Computed values

MgZnSe2 (space group P-4m2) (at 1 GPa) was studied in PBEsol on HSE06 bands with spin–orbit coupling, where its 300 K electron mobility averaged over x, y and z equals 458.9 cm²/(V s), its μe in the basal plane at 300 K equals 461.1 cm²/(V s), its 300 K electron mobility along the crystallographic c-axis equals 454.4 cm²/(V s), its direction-averaged hole drift mobility at 300 K equals 32.77 cm²/(V s), its hole mobility perpendicular to the c axis at 300 K equals 33.46 cm²/(V s) and its out-of-plane (c-axis) hole mobility at 300 K equals 31.40 cm²/(V s). monoclinic CaMnS2O8 (space group #12) was studied in DFT-HSE06, where its cell length a equals 8.233 Å, its lattice constant b equals 5.302 Å, its c-axis lattice parameter equals 7.248 Å, its crystallographic density Dx equals 3.015 g cm⁻³, its average distance from each atom to its closest neighbor equals 1.594 Å and its conventional-cell β equals 91.58 deg. RbIrSe2 (space group R-3m) was studied in DFT-PBEsol, where its formation energy equals -0.6 eV/atom. Within SevenNet-0 (machine-learned potential), orthorhombic germania (GeO2) (space group #33) (ε_[100] = -0.5%, uniaxial) is found to have an E_strained − E_unstrained of 0.056 meV per atom and a tension-positive uniaxial stress of -0.218 GPa.